Computed values

Crystal, Case, Method, Remark, Result
amorphous indium gallium zinc oxide with an atomic ratio of In:Ga:Zn = 2:1:3, "In atom (bonded to 6 O; 2.63 Å from the defect) at interstitial H (charge -1; as a hydroxyl; nearest metals Zn at 2.2 Å, In at 2.4 Å, In at 2.6 Å, Zn at 2.7 Å and Zn at 2.8 Å)", r²SCAN, "such values missed their lab check, which had only other elements; a learned potential made the glass; it may ionize in a larger cell; metals trap two of the electrons, and in HSE06 such forms are almost never as stable as charge +1", indium-115 quadrupolar coupling C_Q -214 MHz; asymmetry η_Q of the quadrupole coupling tensor 0.53
amorphous indium gallium zinc oxide with an atomic ratio of In:Ga:Zn = 5:1:6, "In atom (with a share of the trapped electrons; neighbours O at 2.07, 2.12, 2.14 and 2.16 Å; nearest metal In at 3.02 Å; 1.91 Å from the defect) at an O vacancy (charge 0; the missing O was bonded to 2 In and 2 Zn; nearest metals In at 1.8 Å, In at 1.9 Å, Zn at 2.0 Å, Zn at 2.6 Å and Ga at 3.7 Å)", LAK on r2SCAN geometries, "such values missed their lab check, which had only other elements; a learned potential made the glass", indium-115 quadrupolar coupling C_Q 89 MHz; asymmetry η_Q of the quadrupole coupling tensor 0.71
amorphous In-Zn mixed oxide with a molar In-to-Zn ratio of 2:1, "In atom (bonded to 5 O at 2.08 to 2.25 Å), defect-free, melt-quenched sample 6", r²SCAN, "such values missed their lab check, which had only other elements; a learned potential made the glass; the sign means little, as η is near 1", indium-115 quadrupolar coupling C_Q 221 MHz; asymmetry η_Q of the quadrupole coupling tensor 0.94
amorphous In-Ga mixed oxide with a molar In-to-Ga ratio of 1:1, "In atom (bonded to 5 O; 3.84 Å from the defect) at an O vacancy (charge +2; the missing O was bonded to 1 In and 2 Ga; nearest metals Ga at 1.8 Å, Ga at 2.3 Å, In at 2.5 Å, In at 3.1 Å and In at 3.4 Å)", LAK on r2SCAN geometries, "such values missed their lab check, which had only other elements; a learned potential made the glass", indium-115 quadrupolar coupling C_Q 408 MHz
amorphous indium gallium zinc oxide with an atomic ratio of In:Ga:Zn = 3:2:1, "In atom (with a share of the trapped electrons; neighbours O at 2.18, 2.18, 2.18 and 2.31 Å; nearest metal In at 2.84 Å; 3.67 Å from the defect) at an O vacancy holding one H (charge -1; as H on metal; the missing O was bonded to 1 In, 1 Ga and 1 Zn; nearest metals Zn at 1.9 Å, Ga at 1.9 Å, In at 2.2 Å, Ga at 3.2 Å and In at 3.7 Å)", HSE06 on r2SCAN geometries, "such values missed their lab check, which had only other elements; a learned potential made the glass; metals trap two of the electrons, and in HSE06 such forms are almost never as stable as charge +1", indium-115 quadrupolar coupling C_Q -268 MHz; asymmetry η_Q of the quadrupole coupling tensor 0.32
amorphous indium gallium zinc oxide with an atomic ratio of In:Ga:Zn = 3:1:1, "In atom (bonded to 6 O; 3.44 Å from the defect) at interstitial H (charge -1; as H on metal; nearest metals In at 1.9 Å, In at 2.0 Å, Zn at 2.7 Å, Ga at 2.9 Å and In at 3.4 Å)", HSE06 on r2SCAN geometries, "such values missed their lab check, which had only other elements; a learned potential made the glass; usually not the lowest form at this charge", indium-115 quadrupolar coupling C_Q -223 MHz
amorphous InGaZnO₄ (a-InGaZnO₄), "In atom (bonded to 5 O and 1 H; to 6 O without the defect; 1.90 Å from the defect) at interstitial H (charge -1; as H on metal; nearest metals Zn at 1.6 Å, In at 1.9 Å, Zn at 2.5 Å, Ga at 3.5 Å and Ga at 3.5 Å)", r²SCAN, "such values missed their lab check, which had only other elements; a learned potential made the glass; usually not the lowest form at this charge", indium-115 quadrupolar coupling C_Q 54 MHz; asymmetry η_Q of the quadrupole coupling tensor 0.87
amorphous In-Ga mixed oxide with a molar In-to-Ga ratio of 3:1, "In atom (bonded to 6 O; 3.59 Å from the defect) at interstitial H (charge -1; as H on metal; nearest metals Ga at 1.7 Å, In at 2.0 Å, Ga at 2.6 Å, In at 3.6 Å and Ga at 3.7 Å)", LAK on r2SCAN geometries, "such values missed their lab check, which had only other elements; a learned potential made the glass; usually not the lowest form at this charge", indium-115 quadrupolar coupling C_Q -206 MHz
amorphous indium gallium zinc oxide with an atomic ratio of In:Ga:Zn = 2:3:1, "In atom (bonded to 5 O; to 6 O without the defect; 2.52 Å from the defect) at an O vacancy (charge +2; the missing O was bonded to 1 In and 2 Ga; nearest metals Ga at 1.9 Å, Ga at 2.3 Å, In at 2.5 Å, In at 3.0 Å and Ga at 3.2 Å)", HSE06 on r2SCAN geometries, "such values missed their lab check, which had only other elements; a learned potential made the glass", indium-115 quadrupolar coupling C_Q 212 MHz
amorphous In-Ga-Zn oxide (In:Ga:Zn = 4:1:1), "In atom (bonded to 5 O; to 6 O without the defect; 3.63 Å from the defect) at an O vacancy holding one H (charge +1; as H on metal; the missing O was bonded to 3 In; nearest metals In at 2.1 Å, In at 2.2 Å, In at 2.2 Å, In at 3.0 Å and In at 3.5 Å)", r²SCAN, "such values missed their lab check, which had only other elements; a learned potential made the glass; the sign means little, as η is near 1", indium-115 quadrupolar coupling C_Q -222 MHz; asymmetry η_Q of the quadrupole coupling tensor 0.90
amorphous In₂O₃ (a-In₂O₃), "In atom (bonded to 6 O; 2.63 Å from the defect) at interstitial H (charge -1; as a hydroxyl; nearest metals In at 2.5 Å, In at 2.6 Å, In at 2.8 Å, In at 2.8 Å and In at 3.0 Å)", r²SCAN, "such values missed their lab check, which had only other elements; a learned potential made the glass; it may ionize in a larger cell; metals trap two of the electrons, and in HSE06 such forms are almost never as stable as charge +1; includes a lasting rearrangement of the glass", indium-115 quadrupolar coupling C_Q -207 MHz; asymmetry η_Q of the quadrupole coupling tensor 0.81
amorphous In-Ga mixed oxide with a molar In-to-Ga ratio of 2:1, "In atom (bonded to 5 O; 3.00 Å from the defect) at interstitial H (charge -1; as a hydroxyl; nearest metals Ga at 2.4 Å, In at 2.5 Å, In at 2.7 Å, In at 2.9 Å and In at 3.0 Å)", r²SCAN, "such values missed their lab check, which had only other elements; a learned potential made the glass; the structure isn't a minimum in HSE06; it may ionize in a larger cell; metals trap two of the electrons, and in HSE06 such forms are almost never as stable as charge +1", indium-115 quadrupolar coupling C_Q 332 MHz; asymmetry η_Q of the quadrupole coupling tensor 0.51
amorphous indium gallium zinc oxide with an atomic ratio of In:Ga:Zn = 5:1:3, "In atom (bonded to 5 O at 2.08 to 2.21 Å), defect-free, melt-quenched sample 6", HSE06 on r2SCAN geometries, "such values missed their lab check, which had only other elements; a learned potential made the glass", indium-115 quadrupolar coupling C_Q 305 MHz
amorphous In-Ga oxide (In:Ga = 1:5), "In atom (bonded to 6 O; 2.40 Å from the defect) at interstitial H (charge +1; as a hydroxyl; nearest metals Ga at 2.3 Å, In at 2.4 Å, Ga at 2.5 Å, In at 2.7 Å and Ga at 2.8 Å)", r²SCAN, "such values missed their lab check, which had only other elements; a learned potential made the glass; the sign means little, as η is near 1", indium-115 quadrupolar coupling C_Q -234 MHz; asymmetry η_Q of the quadrupole coupling tensor 0.94
amorphous In-Zn mixed oxide with a molar In-to-Zn ratio of 1:2, "In atom (bonded to 5 O; 3.25 Å from the defect) at an O vacancy holding one H (charge +1; as H on metal; the missing O was bonded to 2 In and 1 Zn; nearest metals Zn at 1.8 Å, In at 2.0 Å, In at 2.3 Å, In at 3.2 Å and Zn at 3.5 Å)", r²SCAN, "such values missed their lab check, which had only other elements; a learned potential made the glass", indium-115 quadrupolar coupling C_Q 144 MHz; asymmetry η_Q of the quadrupole coupling tensor 0.58
amorphous In-Zn mixed oxide with a molar In-to-Zn ratio of 5:1, "In atom (bonded to 4 O and 1 H; to 4 O without the defect; 1.94 Å from the defect) at interstitial H (charge -1; as H on metal; nearest metals In at 1.8 Å, In at 1.9 Å, In at 2.1 Å, Zn at 3.1 Å and In at 3.4 Å)", r²SCAN, "such values missed their lab check, which had only other elements; a learned potential made the glass; the structure isn't a minimum in HSE06; usually not the lowest form at this charge", indium-115 quadrupolar coupling C_Q -188 MHz; asymmetry η_Q of the quadrupole coupling tensor 0.72
amorphous indium gallium zinc oxide with an atomic ratio of In:Ga:Zn = 1:3:6, "In atom (bonded to 4 O at 2.02 to 2.09 Å), defect-free, melt-quenched sample 7", HSE06 on r2SCAN geometries, "such values missed their lab check, which had only other elements; a learned potential made the glass", indium-115 quadrupolar coupling C_Q -140 MHz
amorphous In-Zn mixed oxide with a molar In-to-Zn ratio of 1:3, "In atom (bonded to 5 O; 3.68 Å from the defect) at an O vacancy holding one H (charge +1; as H on metal; the missing O was bonded to 4 Zn; nearest metals Zn at 1.9 Å, Zn at 2.0 Å, Zn at 2.1 Å, Zn at 2.7 Å and Zn at 3.4 Å)", HSE06 on r2SCAN geometries, "such values missed their lab check, which had only other elements; a learned potential made the glass; the sign means little, as η is near 1", indium-115 quadrupolar coupling C_Q -223 MHz
amorphous indium gallium zinc oxide with an atomic ratio of In:Ga:Zn = 4:2:3, "In atom (bonded to 5 O; to 6 O without the defect; 2.18 Å from the defect) at an O vacancy with one H 3.5 Å away (charge -1; as H on metal; the missing O was bonded to 3 In and 1 Zn; the metals nearest to the vacant site are In at 1.9 Å, In at 2.2 Å, In at 2.2 Å, In at 2.4 Å and Zn at 2.9 Å)", HSE06 on r2SCAN geometries, "such values missed their lab check, which had only other elements; a learned potential made the glass; it may ionize in a larger cell; metals trap two of the electrons, and in HSE06 such forms are almost never as stable as charge +1", indium-115 quadrupolar coupling C_Q 204 MHz
amorphous indium gallium zinc oxide with an atomic ratio of In:Ga:Zn = 2:1:2, "In atom (bonded to 6 O; to 5 O without the defect; 3.82 Å from the defect) at interstitial H (charge -1; as a hydroxyl; nearest metals In at 2.6 Å, Zn at 2.6 Å, Zn at 2.6 Å, In at 2.7 Å and In at 2.8 Å)", r²SCAN, "such values missed their lab check, which had only other elements; a learned potential made the glass; it may ionize in a larger cell; metals trap two of the electrons, and in HSE06 such forms are almost never as stable as charge +1", indium-115 quadrupolar coupling C_Q 239 MHz; asymmetry η_Q of the quadrupole coupling tensor 0.80
amorphous indium gallium zinc oxide with an atomic ratio of In:Ga:Zn = 10:1:1, "In atom (with a share of the trapped electrons; neighbours O at 2.17, 2.20, 2.25 and 2.27 Å; nearest metal In at 2.98 Å; 1.91 Å from the defect) at an O vacancy holding one H (charge -1; as H on metal; the missing O was bonded to 4 In; nearest metals In at 1.7 Å, In at 1.9 Å, In at 2.6 Å, In at 2.6 Å and In at 4.0 Å)", r²SCAN, "such values missed their lab check, which had only other elements; a learned potential made the glass; it may ionize in a larger cell; metals trap two of the electrons, and in HSE06 such forms are almost never as stable as charge +1", indium-115 quadrupolar coupling C_Q 124 MHz; asymmetry η_Q of the quadrupole coupling tensor 0.45
amorphous In-Ga mixed oxide with a molar In-to-Ga ratio of 1:2, "In atom (bonded to 5 O; 3.50 Å from the defect) at an O vacancy (charge +2; the missing O was bonded to 3 Ga; nearest metals Ga at 1.9 Å, Ga at 2.1 Å, Ga at 2.4 Å, Ga at 3.1 Å and In at 3.3 Å)", r²SCAN, "such values missed their lab check, which had only other elements; a learned potential made the glass", indium-115 quadrupolar coupling C_Q 211 MHz; asymmetry η_Q of the quadrupole coupling tensor 0.48
amorphous In-Zn mixed oxide with a molar In-to-Zn ratio of 1:5, "In atom (bonded to 6 O at 2.11 to 2.44 Å), defect-free, melt-quenched sample 6", r²SCAN, "such values missed their lab check, which had only other elements; a learned potential made the glass", indium-115 quadrupolar coupling C_Q 334 MHz; asymmetry η_Q of the quadrupole coupling tensor 0.36
amorphous indium gallium zinc oxide with an atomic ratio of In:Ga:Zn = 1:3:2, "In atom (bonded to 6 O; 2.78 Å from the defect) at an O vacancy (charge +2; the missing O was bonded to 1 In, 2 Ga and 1 Zn; nearest metals In at 2.1 Å, Zn at 2.3 Å, Ga at 2.4 Å, Ga at 2.4 Å and In at 2.8 Å)", LAK on r2SCAN geometries, "such values missed their lab check, which had only other elements; a learned potential made the glass", indium-115 quadrupolar coupling C_Q 301 MHz